Computed values

Calculations on CF2O adsorbed on Ru(0001) with rev-vdW-DF2 (remark: this method missed its lab check on binding energies; some starts fell apart, so it may be short-lived) yield a harmonic Gibbs free energy of adsorption at 10 Pa and 200 °C of 0.38 eV, a harmonic Gibbs free energy of adsorption at 10 Pa and 300 °C of 0.64 eV and a harmonic Gibbs free energy of adsorption at 10 Pa and 400 °C of 0.90 eV. Calculations on MoF4 adsorbed on Mo(321) with r2SCAN+rVV10//rev-vdW-DF2 (remark: the same calculation in rev-vdW-DF2 missed its lab check on binding energies; some starts fell apart, so it may be short-lived) yield a harmonic Gibbs free energy of adsorption at 10 Pa and 200 °C of -4.00 eV, a harmonic Gibbs free energy of adsorption at 10 Pa and 300 °C of -3.69 eV and a harmonic Gibbs free energy of adsorption at 10 Pa and 400 °C of -3.38 eV.